- Mg3Pb4S3Se4 (space group Cm), Sb substituting for Se (site 4 of 4), 1 in 12: PBEsol (remark: doubtful: the moment doesn't fit the electron count, so bands are partly filled on this k-mesh) net spin magnetisation per cell 0.554 Bohr magnetons, largest on-site spin moment 0.113 Bohr magnetons
- Ag2Cu7 (space group Immm): r²SCAN unit-cell parameter a 2.716 Å, lattice parameter b 3.310 Å, lattice constant c 25.68 Å, density ρ 9.504 g/cm3, average nearest-neighbor distance 2.532 Å, shortest interatomic contact 2.484 Å
- keatite (SiO2) (space group P43212): HSE06 (remark: doubtful: it includes the strain energy of another functional's geometry) ΔEf -2.92 eV atom⁻¹; vs experiment: SiO2 (alpha quartz, P3121): formation enthalpy = -910.94 kJ/mol
- (010)-oriented LiCNS surface (space group Pnma), t_film = 9.1 Å: PBEsol γ_surf 0.14 J/m2
- (001)-oriented CaMn4Ge6 surface (space group I-42m), t_film = 13.1 Å: HSEsol density of states N(E) averaged over approximately EF ± 0.2 eV 0.408 states/eV per atom, electron spin polarization in an energy window around EF -33.20 %, largest on-site spin moment 3.435 Bohr magnetons
- Ti2NSb (space group P6_3/mmc): r²SCAN volume 14.5 Å^3/atom
- W2RuB2 (space group P4/mbm), neutral ruthenium on the tungsten site (Ru_W), 30-site supercell, all Δμ = 0 relative to the elemental phases: LAK (remark: doubtful: it includes the strain energy of another functional's geometry) E_f -0.20 eV
- (001)-oriented Ca2Pd6Sb surface (space group C2/m), t_film = 12.1 Å: r²SCAN WF 4.47 eV
- CsK2Sb (space group Fm-3m), selenium replacing antimony (Se_Sb), substituted fraction x = 1/8: PBEsol computed largest energy gap near the Fermi level 0.836 eV, computed HOMO-LUMO gap 0.000 eV; vs experiment: CsK2Sb (cubic, AlCu2Mn type, Fm-3m): band gap = 1.0 eV (p-type)
- CoSb2F12 (space group P-1), ultrathin sheet, 2-layer: LDA magnetization M 0.20 Bohr magnetons per atom
- Ag3Te (space group Pm-3m), neutral missing tellurium atom (V_Te), 32-atom supercell, Ag-rich conditions: r²SCAN (remark: doubtful) E_f 1.17 eV
- Cs2NbOCl5 (space group I4mm), neutral missing cesium atom (V_Cs), cell size N_atoms = 36: PBEsol net spin magnetisation per cell 0.948 Bohr magnetons, largest on-site spin moment 0.181 Bohr magnetons
- SrZn (space group Pnma), neutral C interstitial, 32-atom cell: LDA density of states N(E) averaged over approximately EF ± 0.4 eV 0.786 states/eV per atom
- (010)-oriented Pd3CuGa2 surface (space group Ibam), t_film = 19.7 Å: MACE-MPA-0 (machine-learned potential) γ_surf 0.95 J/m2
- Mg2LaPd (space group Cmcm), lead replacing magnesium (Pb_Mg), substituted fraction x = 1/12: optPBE-vdW density of states N(E) averaged over approximately EF ± 0.4 eV 0.588 states/eV per atom
- ScTi3, (001) film, about 9 Å thick ({0001} on the underlying hexagonal axes), with Sn for the outermost Sc: r²SCAN computed electronic band gap 0.00 eV